Calculated properties

| crystal | space group | system | method | density of states within about 0.2 eV of the Fermi energy [states/eV per atom] | average Fermi velocity [10⁵ m/s] |
|---|---|---|---|---|---|
| VCuAl$_2$ | P4/mmm | using the VPtAl$_2$ cell parameters | HISS | 0.176 | 6.703 |
| Ti$_2$TaSb | P4/mmm | - | optB88-vdW | 0.771 | 3.211 |